Simulation summary

Crystal	Space group	System	Functional	Remark	net magnetic moment of the simulation cell (spin only) [Bohr magnetons]
Ca₂Ru₃O₈	C2/m	Cuᵢ⁰ defect, 26 atoms/cell	PBEsol	doubtful: the cells may be in different spin or electronic states, so their differences needn't come from the stated change	0.899